Simulation summary

Calculations on MoO2Br(ads) on Si-terminated MoSi2(112), tetragonal phase with RPBE//rev-vdW-DF2 (remark: the same calculation in rev-vdW-DF2 missed its lab check on binding energies; the surface itself rearranges) yield a ΔG_ads (harmonic approximation, 200 °C, 10 Pa) of -2.10 eV, a ΔG_ads (harmonic approximation, 300 °C, 10 Pa) of -1.80 eV and a ΔG_ads (harmonic approximation, 400 °C, 10 Pa) of -1.50 eV.
Calculations on CH2CCH2 on Si-terminated RhSi(011) in the MnP structure, indexed with b < a < c with r2SCAN+rVV10//rev-vdW-DF2 (remark: the same calculation in rev-vdW-DF2 missed its lab check on binding energies) yield a ΔG_ads (harmonic approximation, 200 °C, 10 Pa) of -0.66 eV, a ΔG_ads (harmonic approximation, 300 °C, 10 Pa) of -0.38 eV and a ΔG_ads (harmonic approximation, 400 °C, 10 Pa) of -0.11 eV.